DFT results

Cu (copper) [Fm-3m, #225], solute Mn on the (100) surface, unreconstructed vicinal (9 -1 1) surface, steps along [011], terrace width 11.4 Å, one Mn per 7.6 Å of step length, Mn adatom attached to the step / RPBE on rescaled PBEsol geometries / magnetic moment of Mn 4.2 μB